First-principles data

With r2SCAN+rVV10 with HSE06 band edges, we obtain for tellurium at the sulfur position in Ge4Se3S in P-1 (an ordered alloy, in the growth that favours it most, with chemical potentials relative to the elements of -0.13 eV for Te and -0.6 eV for S) (remark: not checked against measurements) a formation energy with Fermi level at valence band top (charge 0) of 0.19 eV and a formation energy with Fermi level in mid gap of 0.19 eV. With HSE06, we obtain for carbon at the yttrium position in trigonal YOF (with the pure elements as reservoirs) (remark: an unsure finite-size correction; a hybrid suits this metal reservoir poorly; not checked against measurements) a formation energy with Fermi level at valence band top (charge -5) of 36.96 eV.